formula; symmetry; theory; formation enthalpy [eV/atom]
Y3Pt4In2; C2/m, #12; r²SCAN; -1.07
YPd6Sb4; P-6m2, #187; r²SCAN; -0.58
PuPt4Ag; F-43m; r²SCAN; -0.68
ScPdCuAl; F-43m, #216; r²SCAN; -0.68